crystal & space group & system & theory & remark & top zone-centre optical mode [cm⁻¹] \\
\hline
WZn2MgAs4 & I-42m, no. 121 & - & r2SCAN meta-GGA & without LO-TO splitting & 272 \\
InAu2Mg3 & P4/mmm, no. 123 & - & SG4 & without LO-TO splitting & 274 \\
Ge2SSe3 & Pm & on the lattice of Hf2SSe3 & rVV10 & doubtful: differences from other cells or methods may come from unequal k-meshes, smearings or other settings; without LO-TO splitting & 276 \\
FeSbS & Pmn21 & - & PET-OMat-S (machine-learned potential) & without LO-TO splitting & 323 \\